DFT results

* gaseous MoS2, name: molybdenum disulfide: B2GP-PLYP-D3(BJ)//ωB97X-D3(BJ) (remark: the singlet is spin-contaminated, so the true gap is probably about twice this; spin-contaminated) S–T gap E_singlet − E_triplet (without ZPVE) 0.17 eV
* BCl3 on O-precovered Ru(0001) (quarter monolayer, hcp hollows, 2×2 periodicity), coverage 0.99 per nm², intact: vdW-DF2 (remark: at best metastable, as a reacted form is lower in r2SCAN+rVV10) d_min(B_ads-Ru_surf) 2.29 angstrom
* gaseous GaMeI⁻, singlet, anion of: iodo(methyl)gallium: ωB97X-D3(BJ) r(Ga-C) 2.071 angstrom, r(Ga-I) 2.784 angstrom, bond angle ∠(C–Ga–I) 92 deg
* am-InGaZnO4, Zn atom (with a share of the trapped electrons; neighbours O at 2.01, 2.02, 2.20 and 2.35 Å; nearest metal Zn at 2.38 Å; 4.31 Å from the defect) at interstitial H (charge -1; as a hydroxyl; nearest metals Zn at 2.5 Å, Ga at 2.7 Å, Zn at 2.7 Å, In at 2.8 Å and Zn at 2.8 Å): LAK ΔSCF on r2SCAN geometries (remark: not checked against measurements; a learned potential made the glass; metals trap two of the electrons, and in HSE06 such forms are almost never as stable as charge +1; includes a lasting rearrangement of the glass; without the cell's charged background, about 0.2 eV higher per unit of positive charge) Zn 2p core-level shift (CLS) from the mean Zn binding energy in the pristine film 0.02 eV
* aqueous [MoOF4(OH)]⁻, octahedral, singlet: B3LYP-D4/C-PCM with no outer waters smallest bond length between Mo and F 1.907 angstrom, longest bonded Mo–F distance 2.019 angstrom, bond distance between molybdenum and the oxo oxygen 1.685 angstrom, Mo–OH bond length 1.879 angstrom
* Zn(C2H5)(acac) adsorbed on Cu(111), acac: acetylacetonate: optB88-vdW//rev-vdW-DF2 (remark: the same calculation in rev-vdW-DF2 missed its lab check) adsorption energy (negative values indicate binding) -1.37 eV, E_form using solid Zn and CH4, H2O and H2 gases as references 5.41 eV
* gaseous IrFCl⁺, quintet, cation of: chlorofluoroiridium: ωB97X-D3(BJ) harmonic wave number ν̃ of vibration 1 of 4 in order of increasing energy 82 cm^-1, harmonic wave number ν̃ of vibration 2 of 4 in order of increasing energy 84 cm^-1, harmonic wave number ν̃ of vibration 3 of 4 in order of increasing energy 492 cm^-1, harmonic wave number ν̃ of vibration 4 of 4 in order of increasing energy 742 cm^-1
* gas-phase reaction SbF3 + NH3 → SbF2(NH2) + HF: transition-state theory on CCSD(T)//PBE0-D3(BJ) (remark: not checked against measurements; the saddle lies below the separated products; the barrier from the reactants' complex may be much higher) common logarithm of the pseudo-unimolecular rate constant in s⁻¹ at 200 °C with the co-reactant at 100 Pa -1.1, common logarithm of the pseudo-unimolecular rate constant in s⁻¹ at 300 °C with the co-reactant at 100 Pa -0.4, common logarithm of the pseudo-unimolecular rate constant in s⁻¹ at 400 °C with the co-reactant at 100 Pa 0.1
* gas-phase dissociative ionization e⁻ + TeMe2 → TeMe⁺ + CH3 + 2 e⁻: CCSD(T)//ωB97X-D3(BJ) (remark: not checked against measurements) 0 K thermochemical threshold energy 10.52 eV
* methylated amorphous SiO2 (a model of SiOCH), with 2.8 Si-CH3 and 1.4 OH per nm², carrying the product of Mo(CO)6 → Mo(CO)5* + CO, H2 adsorbed, 1.45 nm² cell: r2SCAN+rVV10 (remark: not checked against measurements; one patch of a glass that a learned potential made; the slab may have a lower form) molecular E_ads, negative for exothermic adsorption -0.07 eV
* HfCp2Me2 adsorbed on bare Cu2O(111), coverage 0.81 per nm², intact: RPBE-D3//r2SCAN+rVV10 (remark: not checked against measurements; the surface is metastable, as it has a lower form; at best metastable, as a reacted form is lower in r2SCAN+rVV10) E_ads (negative for stable adsorption) -1.93 eV
* 2H-AlN, carbon replacing aluminum (CAl), charge +2, spin 1/2, about Cs symmetry, nucleus: Al with 4 N at 1.88 to 1.90 Å, 3.37 Å from the atom with the most spin: r2SCAN on HSE06 geometries (remark: the isotropic part lacks core polarization) isotropic ²⁷Al HFCC 0.72 MHz, ²⁷Al anisotropic hyperfine constant b (A∥ = a + 2b) 0.61 MHz
* rhombohedral YOF, tungsten replacing yttrium (WY): r2SCAN with HSE06 band edges (remark: spin-orbit coupling matters here, and is left out; less sure for a partly filled d or f shell; the host's gap may be too narrow) E(-2/-1) - E_VBM 5.36 eV, E_CBM - E(-2/-1) 1.28 eV
* [GeCl5(H2O)]− in water, octahedral, singlet: B3LYP-D4/C-PCM with 12 explicit outer waters average bond distance r(Ge–Cl) 2.321 angstrom, average Ge–Ow bond distance 1.998 angstrom, nHB donated to outer-shell waters 2, number of hydrogen bonds donated to the solute by outer-shell water molecules 5
* biaxially strained (+1.5%) clean Si(001)-(2×1), reaction SiH2Cl2(g) → SiH2Cl* + Cl* (dissociative adsorption; the two halves go to the two atoms of one dimer) at whichever two nearby dimer atoms give the lowest path (bare Si and bare Si), 2.44 nm² cell: transition-state theory on r2SCAN+rVV10 (remark: this method missed its lab check on barriers; a barrierless path may exist) lg(k/s⁻¹), adsorbed state → TS, at 800 °C 11.3, lg(k/s⁻¹), adsorbed state → TS, at 1000 °C 11.4
* gaseous SiMe3(dmp), dmp: 3-dimethylaminopropyl: PBE0-D3(BJ) Si-L bond length (L bound through C) 1.877 angstrom, Si-L bond length (L bound through N) 4.739 angstrom, IAO atomic charge at the Si center 1.19 e, q_Bader(Si), central atom 2.84 e